Computed values

| crystal | symmetry | theory | ΔE(VB1–VB2) [eV] |
|---|---|---|---|
| orthorhombic Ba3WN4 | Pnma | r²SCAN | 0.00 |